First-principles data

* Si(001) with an overlayer of SiO2 (model 2), Si atom (bonded to 3 O at 1.61 to 1.63 Å and 1 Si at 2.33 Å; 3.1 Å from the defect's centre; 0.6 Å into the amorphous SiO2 from the interface) at a Si dangling bond (backed by three O) (charge 0; spin moment 1 μB; 2.6 Å into the amorphous SiO2 from the interface) in a stack: PBEsol ΔSCF on HSE06 geometries (remark: atoms' shifts narrowly missed their lab check; one small model of the interface; the frozen core made Si's shifts 12% too large in test molecules; includes this model's interface dipole) initial-state part of the Si 2p shift (relative to the mean line inside the Si without the defect) 1.03 eV, final-state (screening) part of the Si 2p shift (relative to the mean line inside the Si without the defect) 1.24 eV